Computed values

Q: What does optB88-vdW//r²SCAN+rVV10 give for the reaction InCp → In* + C5H5* (InCp = (cyclopentadienyl)indium) on amorphous HfO2 with 6.7 OH per 100 Å² of surface (1.19 nm² supercell) (remark: not checked against measurements; one patch of a glass that a learned potential made)?
A: The reaction energy from the separated reactants to the adsorbed products is -0.40 eV.